DFT results

A-type La2O3, Hf(La)-V(La) pair, charge -3, spin 1/2, about C1 symmetry, nucleus: La with 7 O at 2.38 to 2.82 Å, with the most spin | PBEsol on HSE06 geometries (remark: not fully relaxed; probably depends on the cell's size; the isotropic part lacks core polarization) | ¹³⁹La isotropic hyperfine coupling constant: 16.7 MHz | axial component T of the ¹³⁹La A-tensor (A∥ = a_iso + 2T): 7.26 MHz